DFT results

BaBr2(100)/In2O3(100) stack / r2SCAN+rVV10 / work of separation: 0.856 J m⁻² / shortest interatomic distance across the interface: 2.42 Å / interfacial dipole energy: -0.207 eV
Cr(110)/CaO(110) interface / r2SCAN+rVV10 (remark: this method failed a lab check: a work of adhesion's change between two substrates) / work of separation: 2.06 J m⁻² / Wad (capped at 2γ_metal): 2.06 J m⁻² / θc: 110 deg
Cu(100)/Hf(10-10) stack / r2SCAN+rVV10 / work of separation: 3.68 J m⁻² / shortest interatomic distance across the interface: 2.54 Å / work function difference (film minus the substrate): 0.671 eV
Ag2ZnSnS4(001) on a Sr4P2O(001) substrate / r2SCAN+rVV10 with HSE06 band edges / barrier height for holes going from the film to the substrate: -0.980 eV / barrier height for electrons going from the substrate to the film: -1.56 eV
BaNb7O9(001)/TiO2(100) (P4_2/mnm) stack / r2SCAN+rVV10 / shortest interatomic distance across the interface: 2.73 Å / interfacial dipole energy: -4.13 eV
B6O(01-12)/BeSe(110) stack / r2SCAN+rVV10 / work of separation: 1.90 J m⁻² / shortest interatomic distance across the interface: 1.62 Å / interfacial dipole energy: 0.509 eV
cubic GaN(110) on a Li2S(110) substrate / r2SCAN+rVV10 with HSE06 band edges / barrier height for holes going from the film to the substrate: 0.0907 eV / barrier height for electrons going from the substrate to the film: -1.23 eV
NiAl(110)/SrF2(111) interface / r2SCAN+rVV10 (remark: this method failed a lab check: a work of adhesion's change between two substrates) / work of separation: 0.500 J m⁻² / Wad (capped at 2γ_metal): 0.500 J m⁻² / θc: 139 deg
Mn3FeCo4 [P4/mmm] / r²SCAN / formation energy per atom: -0.16 eV atom⁻¹
amorphous SiO2/HfO2 with a mixed-oxide dipole layer (50% Ac, 50% Nb) / r²SCAN (remark: a learned potential made the glass) / Vth shift: -0.389 V / thickness increment Δt: 3.37 Å / excess energy per cation over the crystalline oxide: -0.521 eV
monolayer HfNI stacked on monolayer ZrNCl / HSE06 with r2SCAN's spin-orbit shift / calculated energy gap of the bottom layer: 2.88 eV / calculated energy gap of the top layer: 1.37 eV
α-FeSi2 in contact with ZnS(001) / r2SCAN with HSE06 band edges (remark: this method failed a lab check: a barrier's change between two contacts on one III–V crystal; this method failed a lab check: a barrier's change between two nitrides or other such compounds on Si or Ge) / n-SBH: 1.48 eV / p-SBH: 1.88 eV
Zn2SnO4(100) [spinel (110)]/SrAl4O7(001) stack / r2SCAN+rVV10 / work of separation: 1.82 J m⁻² / shortest interatomic distance across the interface: 1.75 Å / interfacial dipole energy: 0.156 eV
Al0.1875Ga0.8125P/AlAs on GaAs0.25P0.75(001) / HSE06 with spin–orbit coupling / barrier height for electrons going from the first layer to the second layer: -0.288 eV / barrier height for holes going from the first layer to the second layer: -0.140 eV / calculated energy gap of the first layer: 2.14 eV / calculated energy gap of the second layer: 1.71 eV
hexagonal CuAlO2(10-10)/Cu2ZnSnS4(100) stack / r2SCAN+rVV10 / shortest interatomic distance across the interface: 2.05 Å
monolayer GeBi2Te4 stacked on monolayer MoSi2N4 / HSE06 with r2SCAN's spin-orbit shift / calculated energy gap of the bottom layer: 2.40 eV
R-3c AlF3(01-12) on P42/nmc HfO2(100) / r2SCAN+rVV10 / work of separation: 0.588 J m⁻² / shortest interatomic distance across the interface: 2.18 Å / interfacial dipole energy: -0.638 eV
Zn3Al2S6 [R3] / r²SCAN / formation energy per atom: -1.10 eV atom⁻¹
R-3m MoB2(10-11) on P42/mnm RuO2(100) / r2SCAN+rVV10 / work of separation: 4.43 J m⁻² / shortest interatomic distance across the interface: 1.38 Å / work function difference (film minus the substrate): -0.606 eV
GdTaO4(001) on a CaZrO3(100) substrate / r2SCAN+rVV10 with HSE06 band edges (remark: 4f levels left out) / barrier height for holes going from the film to the substrate: -0.264 eV / barrier height for electrons going from the substrate to the film: -0.294 eV
Al(111) on MgTiO3(01-12), coincidence cell 3 / r2SCAN+rVV10 with HSE06 band edges (remark: this method failed a lab check: a barrier's change between two metals on one substrate) / n-SBH: 0.904 eV / p-SBH: 4.36 eV
Er2O2Se(01-11)/TiO2(100) (P4_2/mnm) stack / r2SCAN+rVV10 / work of separation: 0.724 J m⁻² / shortest interatomic distance across the interface: 1.83 Å / interfacial dipole energy: -0.368 eV
tetragonal MoO2(100)/orthorhombic BaTiO3(100) stack / r2SCAN+rVV10 (remark: this method failed a lab check: work of separation) / work of separation: 0.546 J m⁻²
Ta2AlC(0001)/hexagonal NbN(10-10) stack, coincidence cell 3 / r2SCAN+rVV10 / work of separation: 4.47 J m⁻² / shortest interatomic distance across the interface: 2.05 Å / work function difference (film minus the substrate): -0.357 eV